First-principles data

Within r²SCAN+rVV10, a neutral tellurium-site vacancy (VTe) in RhSbTe (P2_13, no. 198) is found to have a total magnetic moment difference (cell with one vacancy minus perfect cell) of 0.00 Bohr magnetons.
CuS4Ta2 (Pmc2_1, no. 26) was studied in DFT-r2SCAN, where its cell volume per atom equals 18.1 Å^3/atom.
In the lab, OPt (P42/mmc) shows a formation enthalpy of -71.2 kJ/mol (298 K). tetragonal OPt was studied in DFT-r2SCAN, where its E_form equals -0.40 eV atom⁻¹.
CaO12Sr3Ti4(11-3) surface (C2, no. 5) was studied in DFT-r2SCAN, where its specific surface energy equals 1.23 J m-2.